monoclinic HfO2 [No. 14], Sn(Hf)–Ti(Hf) complex, charge +1, spin 1/2, about C1 symmetry, nucleus: Hf with 7 O at 2.03 to 2.23 Å, 2.23 Å from the atom with the most spin / HSE06 (remark: hardly checked against measurements for such a metal; the isotropic part lacks core polarization) / smallest-magnitude principal value of the ¹⁷⁷Hf hyperfine tensor: -12.9 MHz / hafnium-177 hyperfine interaction tensor eigenvalue with the middle absolute value: -13.4 MHz / ¹⁷⁷Hf A-tensor eigenvalue of largest magnitude: -15.2 MHz
HfZrO4 [Pc], La on Zr's site next to interstitial H, polar orthorhombic phase, Hf and Zr in alternate (001) planes, charge -1, spin 1/2, about C1 symmetry, nucleus: Hf with 7 O at 2.06 to 2.23 Å, 3.37 Å from the atom with the most spin / HSE06 (remark: hardly checked against measurements for such a metal; this charge is never the stable one; the isotropic part lacks core polarization) / smallest-magnitude principal value of the ¹⁷⁷Hf hyperfine tensor: 21.0 MHz / hafnium-177 hyperfine interaction tensor eigenvalue with the middle absolute value: 23.3 MHz / ¹⁷⁷Hf A-tensor eigenvalue of largest magnitude: 23.8 MHz